Calculations on BaCaIrH7 (space group #156) with PBE yield a calculated direct band gap of 3.52 eV.

Calculations on SrBr2F (space group #139) with r²SCAN+rVV10 yield a net spin moment of 0.00 μB per atom.

With r²SCAN+rVV10, we obtain for TlNbOCl4 (space group C2) a vertical energy spacing from the valence band edge to the next band below of 0.80 eV, a closest approach in energy of the next band to the lowest conduction band in the vicinity of the CBM of 1.90 eV, a smallest separation ΔE_min to the next band for near-edge hole states of 0.71 eV and an average in-plane m_e* of 0.91 m_0.

Calculations on chalcopyrite CuGaSe2 with r2SCAN yield a m*_DOS,e of 0.08 m_0, a minimum directional electron effective mass of 0.09 m_0, an electron effective mass in the heaviest direction of 0.09 m_0, an energy of the next band above the CBM at the same k-point, relative to the CBM of 1.59 eV, a density of states effective mass of holes m_dh of 0.74 m_0 and a m_h* along the lightest direction of 0.49 m_0. Experiment gives it a hole mass of 1.2 m_e.